crystal, space group, theory, ΔH_mix relative to Cs2AuBi (Cmcm) and K2AuBi (Cmcm) [meV per atom]
CsK3Au2Bi2, Pm, DFT-LDA, 11.40